First-principles data

1. D03 Ta3W: PET-OMat-S (machine-learned potential) atomic volume 18 A^3/atom
2. Co4Ni2PdPt5 in P1: HSE06 DOS within ~0.4 eV of EF 0.287 states/eV per atom, spin polarization near the Fermi level -11.55 %, largest atomic spin magnetic moment 2.270 μ_B
3. Co5CuAl6 in Cmmm, (010) surface, 12.1 Å film: PBEsol magnetization M 0.0 μB per atom
4. LaLuO3 in Pnma, hafnium substitutional on lanthanum (Hf_La), substitution level 1/8: r²SCAN+D3(BJ)-ATM energy of substitution 3.3 eV
5. As2AuBa2Ni in P-6m2: r2SCAN length of lattice vector a 4.360 angstrom, lattice parameter c 9.466 angstrom
6. FInSe in C2/m, 2D sheet, 2 monolayers: HSEsol theoretical Eg (direct) 2.491 eV
7. Ta2AuAl in P4mm, (110) surface, 10.1 Å film: WC DOS within ~0.2 eV of EF 0.649 states/eV per atom
8. LiO3Sb(11-20) surface in R-3c, slab thickness = 7.8 Å: r2SCAN electron affinity χ 6.0 eV
9. H2SSeY2(11-20) surface in P-3m1, slab thickness = 3.8 Å: WC electron affinity χ 4.4 eV
10. CsRhSe2 in P-3m1, neutral Rh interstitial, 36-atom cell: HSE06 theoretical largest energy gap near the Fermi level 0.937 eV, theoretical HOMO-LUMO gap 0.937 eV, net μ_spin per cell 1 μ_B, largest atomic spin magnetic moment 0.644 μ_B
11. Mg12Sc in I4/mmm: r2SCAN length of lattice vector a 10.15 angstrom, lattice parameter c 5.835 angstrom
12. LaIr3Pt2 in P6/mmm, K substituting for La, 1 in 6: r2SCAN (remark: doubtful) energy of substitution 4.8 eV
13. As3Au5Ba2 in P-4m2, neutral interstitial krypton atom (Kr_i), 30 atoms/cell: r²SCAN-L DOS within ~0.4 eV of EF 0.289 states/eV per atom
14. Y3Sc2 in R-3m: LDA (remark: doubtful: it includes the strain energy of another functional's geometry) E_form 0.1 eV per atom
15. MnSSe3Y2 in R-3m: PET-OMat-S (machine-learned potential) polycrystalline shear modulus in the Voigt-Reuss-Hill approximation 18.53 GPa, polycrystalline Young's modulus (Hill) 49.98 GPa, highest Γ-point phonon frequency of the simulation cell 270.5 1/cm, mixing energy relative to Y2MnS4 and Y2MnSe4 in the Fd-3m structure 3.189 meV/atom, Hill-averaged Poisson ratio 0.349, longitudinal wave velocity of the polycrystalline aggregate 4.246 km/s
16. Hg4Mg2S5Se in P1: r²SCAN+rVV10+SOC E_form -0.7 eV per atom
17. AlMg2Pd5(100) surface in Pbam, slab thickness = 8.1 Å: r²SCAN+SOC (remark: doubtful: it includes the strain energy of another functional's geometry) γ_surf 1.6 J m⁻²
18. Ba3Pd4SrTe4 in C2: HSE06 mixing energy relative to BaPdTe and SrPdTe in the I41md structure 4.277 meV/atom
19. Bi6S2Se4Te3 in P-1: rev-vdW-DF2 mh* (harmonic average over directions) 0.262 m_0
20. AuCa3In3Si2 in P-62m: optB88-vdW DOS within ~0.4 eV of EF 0.241 states/eV per atom
21. InNb2 in P21/m: HSEsol atomic volume 18 A^3/atom
22. SrPtAgGa2 in P4/nmm, (100) surface, 6.6 Å film: PBEsol (remark: doubtful) DOS within ~0.2 eV of EF 0.516 states/eV per atom
23. ordered InAs0.375Sb0.625 in Cm, silicon substitutional on arsenic (Si_As) (site 2 of 3), substitution level 1/9: LDA (remark: doubtful: it includes the strain energy of another functional's geometry) energy of substitution 1.2 eV
24. MnGa12 in Im-3: r2SCAN (remark: doubtful) E_form 0.0 eV per atom
25. Cu2CdSiSe3Te in Cm, (010) surface, 8.2 Å film: HSE06 electron affinity χ 3.8 eV
26. Ag2TiV3Zr6 in I4mm: PBEsol+DMFT largest persistent d-electron local moment in the paramagnet 1.212 μ_B, largest instantaneous d-shell magnetic moment 2.228 μ_B, quasiparticle mass renormalisation 1.679
27. HfNiGe in P63mc: PBEsol atomic volume 15 A^3/atom
28. Cs2O4RbTc in I-42m: HSE06 density 4.380 g/cm3, mean NN distance 2.219 angstrom, length of lattice vector a 6.417 angstrom, lattice parameter c 9.448 angstrom, average distance d_avg from Cs to the 4 nearest atoms 2.932 angstrom, average distance d_avg from Rb to the 4 nearest atoms 2.905 angstrom
29. Zr5Ge2Sb in Fmmm, neutral Zr-on-Ge antisite, 32-atom cell: LDA DOS within ~0.4 eV of EF 0.820 states/eV per atom
30. Al8Mn5 in R3m: PET-OMat-S (machine-learned potential) E_form -0.2 eV per atom [measured: formation enthalpy = -40.8 kcal/mol (298 K)]
31. CrITe2 in C2/m, neutral iodine antisite on the tellurium site (I_Te) (next to 1 Cr and 2 Te), 24 atoms/cell: r²SCAN+D3(BJ) (remark: doubtful: the moment doesn't fit the electron count, so bands are partly filled on this k-mesh) net μ_spin per cell 16.26 μ_B, largest atomic spin magnetic moment 3.289 μ_B
32. RuTi4 in P-1: OFR2 DOS within ~0.4 eV of EF 1.240 states/eV per atom